Simulation summary

BeS (space group P42/mnm), +4.5% biaxial strain in the (001) plane, other dimensions held
functional: DFT (r2SCAN)
calculated band gap: 4.02 eV
expt.: unstrained BeS (F-43m): band gap = 5.5 eV

Ga₂AlAsSb₂ (space group I4̄m2), -3% axial strain along [110] at fixed cross-section
functional: DFT (PBEsol)
calculated band gap: 0.00 eV